## amorphous In-Ga-Zn-O (In:Ga:Zn = 2:1:3), metal with a share of the trapped electrons at an O vacancy (charge 0)
r²SCAN results
remark: such values missed their lab check; a learned potential made the glass; some sites may ionize in a larger cell
magnitude of the ⁷¹Ga quadrupole coupling constant C_Q, averaged over 7 sites where the metal is Ga: 17.5 MHz
minimum magnitude of C_Q(⁷¹Ga) over 7 such Ga sites: 12.0 MHz
greatest absolute value of e²qQ/h (C_Q) for ⁷¹Ga among 7 such sites occupied by gallium: 25.1 MHz
1σ site-to-site scatter of the unsigned ⁷¹Ga quadrupole coupling C_Q (e²qQ/h) for 7 sites where the atom in question is Ga: 4.8 MHz

## amorphous In-Ga-Zn-O (In:Ga:Zn = 1:3:2), metal with a share of the trapped electrons at interstitial H (charge -1; with two electrons trapped on metals)
r²SCAN results
remark: such values missed their lab check; a learned potential made the glass; some sites include a lasting rearrangement of the glass; most sites are probably less stable than at charge +1
greatest absolute value of e²qQ/h (C_Q) for ⁷¹Ga among 20 such sites occupied by gallium: 41.3 MHz
1σ site-to-site scatter of the unsigned ⁷¹Ga quadrupole coupling C_Q (e²qQ/h) for 20 sites where the atom in question is Ga: 8.0 MHz

## indium gallium oxide (amorphous, 3 In per 1 Ga), nearest metal to an H on metal at an O vacancy holding two H (charge +2)
r²SCAN results
remark: such values missed their lab check; a learned potential made the glass; some sites include a lasting rearrangement of the glass
magnitude of the ⁷¹Ga quadrupole coupling constant C_Q, averaged over 5 sites where the metal is Ga: 16.5 MHz
minimum magnitude of C_Q(⁷¹Ga) over 5 such Ga sites: 11.6 MHz
greatest absolute value of e²qQ/h (C_Q) for ⁷¹Ga among 5 such sites occupied by gallium: 19.6 MHz
1σ site-to-site scatter of the unsigned ⁷¹Ga quadrupole coupling C_Q (e²qQ/h) for 5 sites where the atom in question is Ga: 3.1 MHz

## amorphous In-Ga-Zn oxide (In:Ga:Zn = 3:1:1), metal with a share of the trapped electrons at an O vacancy (charge 0)
HSE06 on r²SCAN geometries results
remark: such values missed their lab check; a learned potential made the glass; some sites may ionize in a larger cell; some sites include a lasting rearrangement of the glass
magnitude of the ⁷¹Ga quadrupole coupling constant C_Q, averaged over 11 sites where the metal is Ga: 17.0 MHz
minimum magnitude of C_Q(⁷¹Ga) over 11 such Ga sites: 9.8 MHz
greatest absolute value of e²qQ/h (C_Q) for ⁷¹Ga among 11 such sites occupied by gallium: 28.2 MHz
1σ site-to-site scatter of the unsigned ⁷¹Ga quadrupole coupling C_Q (e²qQ/h) for 11 sites where the atom in question is Ga: 5.3 MHz
mean ⁷¹Ga NQCC magnitude C_Q, averaged over the 7 sites bonded to 3 O: 14.9 MHz
mean ⁷¹Ga NQCC magnitude C_Q, averaged over the 4 sites bonded to 4 O: 20.7 MHz

## gallium zinc oxide (amorphous, 1 Ga per 1 Zn), metal atom (of those within 4 Å) whose 1s level changes most at an O vacancy (charge +2)
LAK on r²SCAN geometries results
remark: such values missed their lab check; a learned potential made the glass; some sites include a lasting rearrangement of the glass
magnitude of the ⁷¹Ga quadrupole coupling constant C_Q, averaged over 9 sites where the metal is Ga: 36.2 MHz
minimum magnitude of C_Q(⁷¹Ga) over 9 such Ga sites: 17.2 MHz
greatest absolute value of e²qQ/h (C_Q) for ⁷¹Ga among 9 such sites occupied by gallium: 60.9 MHz
1σ site-to-site scatter of the unsigned ⁷¹Ga quadrupole coupling C_Q (e²qQ/h) for 9 sites where the atom in question is Ga: 18.1 MHz

## amorphous In-Ga-Zn-O (In:Ga:Zn = 2:1:1), nearest metal to an H on metal at interstitial H (charge -1)
r²SCAN results
remark: such values missed their lab check; a learned potential made the glass; some sites include a lasting rearrangement of the glass; most sites probably have a lower form
magnitude of the ⁷¹Ga quadrupole coupling constant C_Q, averaged over 8 sites where the metal is Ga: 17.3 MHz
minimum magnitude of C_Q(⁷¹Ga) over 8 such Ga sites: 2.6 MHz

## amorphous In-Ga-Zn-O (In:Ga:Zn = 1:3:6), metal with a share of the trapped electrons at an O vacancy (charge 0)
HSE06 on r²SCAN geometries results
remark: such values missed their lab check; a learned potential made the glass; some sites may ionize in a larger cell; some sites include a lasting rearrangement of the glass
greatest absolute value of e²qQ/h (C_Q) for ⁷¹Ga among 31 such sites occupied by gallium: 58.2 MHz
1σ site-to-site scatter of the unsigned ⁷¹Ga quadrupole coupling C_Q (e²qQ/h) for 31 sites where the atom in question is Ga: 9.8 MHz